Calculated properties

detailed balance with unit sticking on rev-vdW-DF2 predicts that CH3NCH2(ads) on NbSi2(10-12) with Si termination (remark: this method missed its lab check on binding energies) has a log10 of the desorption rate constant in s⁻¹ (200 °C) of -0.5, a log10 of the desorption rate constant in s⁻¹ (300 °C) of 2.7 and a log10 of the desorption rate constant in s⁻¹ (400 °C) of 5.0.

detailed balance with unit sticking on rev-vdW-DF2 gives Mo(CO)6 adsorbed on Mo(110) (remark: this method missed its lab check on binding energies) a log10 of the desorption rate constant in s⁻¹ (200 °C) of -30.9, a log10 of the desorption rate constant in s⁻¹ (300 °C) of -22.1 and a log10 of the desorption rate constant in s⁻¹ (400 °C) of -16.0.

detailed balance with unit sticking on optB88-vdW//rev-vdW-DF2 predicts that AlH(N(CH3)2)2(ad) on the (111) face of Al3Sc ending in a mixed Al–Sc layer (remark: the same calculation in rev-vdW-DF2 missed its lab check on binding energies) has a log10 of the desorption rate constant in s⁻¹ (200 °C) of -4.2, a log10 of the desorption rate constant in s⁻¹ (300 °C) of -0.3 and a log10 of the desorption rate constant in s⁻¹ (400 °C) of 2.4.

detailed balance with unit sticking on rev-vdW-DF2 gives AlI adsorbed on the Al/Ni-terminated NiAl(110) surface (remark: this method missed its lab check on binding energies) a log10 of the desorption rate constant in s⁻¹ (200 °C) of -8.8, a log10 of the desorption rate constant in s⁻¹ (300 °C) of -4.4 and a log10 of the desorption rate constant in s⁻¹ (400 °C) of -1.4.

detailed balance with unit sticking on optB88-vdW//rev-vdW-DF2 predicts that O2 on (010)-oriented NiSi with a mixed Ni/Si terminating layer (crystal axes chosen so that b < a < c) (remark: the same calculation in rev-vdW-DF2 missed its lab check on binding energies; some starts fell apart, so it may be short-lived) has a log10 of the desorption rate constant in s⁻¹ (200 °C) of -18.9, a log10 of the desorption rate constant in s⁻¹ (300 °C) of -12.8 and a log10 of the desorption rate constant in s⁻¹ (400 °C) of -8.5.

detailed balance with unit sticking on RPBE//rev-vdW-DF2 predicts that adsorbed CH3CCH on Si-terminated C54-TiSi2(111) (remark: the same calculation in rev-vdW-DF2 missed its lab check on binding energies) has a log10 of the desorption rate constant in s⁻¹ (200 °C) of 2.0, a log10 of the desorption rate constant in s⁻¹ (300 °C) of 4.7 and a log10 of the desorption rate constant in s⁻¹ (400 °C) of 6.6.

detailed balance with unit sticking on RPBE//rev-vdW-DF2 predicts that Ru(tmm)(CO)3 adsorbed on Ru(0001) (tmm: trimethylenemethane) (remark: the same calculation in rev-vdW-DF2 missed its lab check on binding energies; some starts fell apart, so it may be short-lived) has a log10 of the desorption rate constant in s⁻¹ (200 °C) of 6.5, a log10 of the desorption rate constant in s⁻¹ (300 °C) of 8.5 and a log10 of the desorption rate constant in s⁻¹ (400 °C) of 9.9.

detailed balance with unit sticking on optB88-vdW//rev-vdW-DF2 predicts that cyclo[CH(SiH3)CHCHCHCH] on Si-terminated tetragonal MoSi2(112) (remark: the same calculation in rev-vdW-DF2 missed its lab check on binding energies) has a log10 of the desorption rate constant in s⁻¹ (200 °C) of 0.5, a log10 of the desorption rate constant in s⁻¹ (300 °C) of 3.6 and a log10 of the desorption rate constant in s⁻¹ (400 °C) of 5.7.

detailed balance with unit sticking on r2SCAN+rVV10//rev-vdW-DF2 gives HCN adsorbed on the Al/Ir-terminated IrAl(110) surface (remark: the same calculation in rev-vdW-DF2 missed its lab check on binding energies) a log10 of the desorption rate constant in s⁻¹ (200 °C) of 0.8, a log10 of the desorption rate constant in s⁻¹ (300 °C) of 3.6 and a log10 of the desorption rate constant in s⁻¹ (400 °C) of 5.5.

detailed balance with unit sticking on optB88-vdW//rev-vdW-DF2 predicts that the WOI3 adsorbate on W(110) (remark: the same calculation in rev-vdW-DF2 missed its lab check on binding energies; some starts fell apart, so it may be short-lived) has a log10 of the desorption rate constant in s⁻¹ (200 °C) of -43.5, a log10 of the desorption rate constant in s⁻¹ (300 °C) of -32.5 and a log10 of the desorption rate constant in s⁻¹ (400 °C) of -24.9.

detailed balance with unit sticking on RPBE//rev-vdW-DF2 gives the AlCl adsorbate on Co(0001) (remark: the same calculation in rev-vdW-DF2 missed its lab check on binding energies) a log10 of the desorption rate constant in s⁻¹ (200 °C) of -7.7, a log10 of the desorption rate constant in s⁻¹ (300 °C) of -3.7 and a log10 of the desorption rate constant in s⁻¹ (400 °C) of -0.9.

detailed balance with unit sticking on optB88-vdW//rev-vdW-DF2 gives AlH2Br(ads) on Al3Ta(110) with Al termination (remark: the same calculation in rev-vdW-DF2 missed its lab check on binding energies) a log10 of the desorption rate constant in s⁻¹ (200 °C) of -4.4, a log10 of the desorption rate constant in s⁻¹ (300 °C) of -0.7 and a log10 of the desorption rate constant in s⁻¹ (400 °C) of 1.9.

detailed balance with unit sticking on optB88-vdW//rev-vdW-DF2 predicts that PtI2 on the Si-terminated PtSi(011) surface (axes b < a < c) (remark: the same calculation in rev-vdW-DF2 missed its lab check on binding energies) has a log10 of the desorption rate constant in s⁻¹ (200 °C) of -30.1, a log10 of the desorption rate constant in s⁻¹ (300 °C) of -21.9 and a log10 of the desorption rate constant in s⁻¹ (400 °C) of -16.1.

detailed balance with unit sticking on RPBE//rev-vdW-DF2 predicts that the SiHBr3 adsorbate on the Si termination of HfSi(210) (axis convention b < c < a) (remark: the same calculation in rev-vdW-DF2 missed its lab check on binding energies; some starts fell apart, so it may be short-lived) has a log10 of the desorption rate constant in s⁻¹ (200 °C) of 9.0, a log10 of the desorption rate constant in s⁻¹ (300 °C) of 10.3 and a log10 of the desorption rate constant in s⁻¹ (400 °C) of 11.2.

detailed balance with unit sticking on optB88-vdW//rev-vdW-DF2 predicts that cyclo[CH2CH2CH2CH2CH2] adsorbed on Al/Co-terminated CoAl(110) (remark: the same calculation in rev-vdW-DF2 missed its lab check on binding energies) has a log10 of the desorption rate constant in s⁻¹ (200 °C) of 10.3, a log10 of the desorption rate constant in s⁻¹ (300 °C) of 11.3 and a log10 of the desorption rate constant in s⁻¹ (400 °C) of 12.0.

detailed balance with unit sticking on r2SCAN+rVV10//rev-vdW-DF2 gives C2H4 adsorbed on the Co/Si-terminated CoSi(100) surface (remark: the same calculation in rev-vdW-DF2 missed its lab check on binding energies; the slab's lower magnetic state isn't used) a log10 of the desorption rate constant in s⁻¹ (200 °C) of 1.4, a log10 of the desorption rate constant in s⁻¹ (300 °C) of 3.9 and a log10 of the desorption rate constant in s⁻¹ (400 °C) of 5.7.

detailed balance with unit sticking on optB88-vdW//rev-vdW-DF2 gives SiO adsorbed on Si-terminated Mo3Si(110) (remark: the same calculation in rev-vdW-DF2 missed its lab check on binding energies) a log10 of the desorption rate constant in s⁻¹ (200 °C) of -9.8, a log10 of the desorption rate constant in s⁻¹ (300 °C) of -5.3 and a log10 of the desorption rate constant in s⁻¹ (400 °C) of -2.1.

detailed balance with unit sticking on optB88-vdW//rev-vdW-DF2 gives the CH3CHO adsorbate on Rh(111) (remark: the same calculation in rev-vdW-DF2 missed its lab check on binding energies; some starts fell apart, so it may be short-lived) a log10 of the desorption rate constant in s⁻¹ (200 °C) of 7.8, a log10 of the desorption rate constant in s⁻¹ (300 °C) of 9.5 and a log10 of the desorption rate constant in s⁻¹ (400 °C) of 10.7.

detailed balance with unit sticking on optB88-vdW//rev-vdW-DF2 predicts that CH3Cl adsorbed on N-terminated ε-TaN(10-11) (remark: the same calculation in rev-vdW-DF2 missed its lab check on binding energies) has a log10 of the desorption rate constant in s⁻¹ (200 °C) of 3.4, a log10 of the desorption rate constant in s⁻¹ (300 °C) of 5.5 and a log10 of the desorption rate constant in s⁻¹ (400 °C) of 6.8.

detailed balance with unit sticking on rev-vdW-DF2 gives Al(CH3)2Cl adsorbed on the Al/Rh-terminated RhAl(110) surface (remark: this method missed its lab check on binding energies) a log10 of the desorption rate constant in s⁻¹ (200 °C) of 1.6, a log10 of the desorption rate constant in s⁻¹ (300 °C) of 4.5 and a log10 of the desorption rate constant in s⁻¹ (400 °C) of 6.4.

detailed balance with unit sticking on RPBE//rev-vdW-DF2 predicts that adsorbed HCHO on Si-terminated tetragonal WSi2(112) (remark: the same calculation in rev-vdW-DF2 missed its lab check on binding energies) has a log10 of the desorption rate constant in s⁻¹ (200 °C) of 4.9, a log10 of the desorption rate constant in s⁻¹ (300 °C) of 7.0 and a log10 of the desorption rate constant in s⁻¹ (400 °C) of 8.5.

detailed balance with unit sticking on rev-vdW-DF2 predicts that NH3 adsorbed on Si-terminated TaSi2(10-12) (remark: this method missed its lab check on binding energies) has a log10 of the desorption rate constant in s⁻¹ (200 °C) of 7.6, a log10 of the desorption rate constant in s⁻¹ (300 °C) of 9.0 and a log10 of the desorption rate constant in s⁻¹ (400 °C) of 10.0.

detailed balance with unit sticking on rev-vdW-DF2 predicts that Al(CH3)ClI adsorbed on the Al-terminated (110) surface of γ-TiAl (remark: this method missed its lab check on binding energies; some starts fell apart, so it may be short-lived) has a log10 of the desorption rate constant in s⁻¹ (200 °C) of -1.0, a log10 of the desorption rate constant in s⁻¹ (300 °C) of 2.2 and a log10 of the desorption rate constant in s⁻¹ (400 °C) of 4.4.

detailed balance with unit sticking on r2SCAN+rVV10//rev-vdW-DF2 gives SiHI3 adsorbed on Si-terminated MnP-type RhSi(011) (axes b < a < c) (remark: the same calculation in rev-vdW-DF2 missed its lab check on binding energies; some starts fell apart, so it may be short-lived) a log10 of the desorption rate constant in s⁻¹ (200 °C) of 7.9, a log10 of the desorption rate constant in s⁻¹ (300 °C) of 9.4 and a log10 of the desorption rate constant in s⁻¹ (400 °C) of 10.5.